MgAlInTiN4 (P3m1), neutral N vacancy (next to 1 Al, 1 In and 3 Mg), 32-atom cell, from the pure elements by PET-OMat-S+D3(BJ) (machine-learned potential) => formation energy E_f 2.0 eV
zinc-blende InSb (F-43m, cubic) by PET-OMAD-S+D3(BJ) (machine-learned potential) => bulk modulus K 37 GPa [measured: bulk modulus 47 GPa (zincblende)]
Si2CGe (Pmm2, orthorhombic), neutral vacant Si site (Va_Si) (next to 2 C), 32-atom supercell, referenced to the pure elements by GGA-PBEsol => formation energy E_f 1.5 eV
vaesite (NiS2), (110) surface, t_film = 7.8 Å by revPBE => workfunction 5.0 eV
AlB2-type MnB2, neutral H interstitial (H_i), 24-atom supercell, Mn-rich conditions by r2SCAN meta-GGA => formation energy E_f 2.3 eV
(010) CuTe2Br surface (P21/c, monoclinic), t_film = 12.0 Å by GGA-PBE => surface energy σ 0.2 J/m²
TaMoSe4 (Cm), sheet, 2 layers by DFT-LDA => workfunction 5.8 eV
In2SeS (P3m1), sheet, 4 layers by vdW-DF-C09 => conduction-band effective mass 0.16 mₑ
3R-WS2 (R3m, rhombohedral), free-standing 2D crystal, 1L by PBE+D3(BJ) => calculated E_g (direct) 1.926 eV [measured: bulk WS2 (3R, R3m): smallest direct gap 2.06 eV (77 K, A exciton transition energy, exciton binding not added)]
(010) Ge2BiSbTe5 surface (Cm, monoclinic), t_film = 12.3 Å by GGA-PBEsol => ionization energy 4.8 eV
(11-20) In2AlAsSb2 surface (P3m1, trigonal), t_film = 6.6 Å by GGA-PBEsol => ionization energy 4.9 eV
Zn2GaAl3O8 (R-3m, rhombohedral) by GGA-PBE => conduction-band effective mass 0.32 mₑ